hydroxyl-covered (0001) face of alpha-Al2O3 bearing 15.3 bridged OH groups per square nanometre, Ti atom (bonded to 4 O, and to O of the surface) of intact adsorbed Ti(OEt)4, surface concentration Γ = 0.73 nm⁻²; HSE06 ΔSCF on r2SCAN+rVV10 geometries (remark: its lab check passed, but had no case like this; its calibration, in a metal, may not carry over; less sure, as electrons probably drifted into a level that the hole pulls down; less sure for a transition metal in a compound); binding energy Eb of the titanium 2p3/2 level with respect to the vacuum level of the surface without adsorbates (calibrated to one measured line): 462.38 eV
hydroxylated bixbyite Y2O3(111), with 3.1 bridging OH per nm², Ti atom (in Cl3Ti; bonded to 3 Cl, and to 2 O of the surface) of the adsorbed product of the step O-H* + TiCl4 → O-TiCl3* + HCl, coverage 0.52 per nm²; HSE06 ΔSCF on r2SCAN+rVV10 geometries (remark: its lab check passed, but had no case like this; its calibration, in a metal, may not carry over; the product may have lower forms; less sure, as electrons probably drifted into a level that the hole pulls down; less sure for a transition metal in a compound); binding energy Eb of the titanium 2p3/2 level with respect to the vacuum level of the surface without adsorbates (calibrated to one measured line): 460.88 eV